Calculated properties

Crystal & Symmetry & Theory & Average QTAIM charge of V [e] & Average QTAIM charge of N [e] & Average QTAIM charge of I [e] & Average QTAIM charge of Cl [e] \\
\hline
VNICl₃ & P-1 & r²SCAN+U+rVV10 & 1.92 & -0.92 & 0.66 & -0.56 \\